Simulation summary

Crystal  Symmetry  Method  Volume per atom [A^3/atom]
trigonal Sn2HfS2Se4  P3m1  PET-OMAD-S+D3(BJ) (machine-learned potential)  23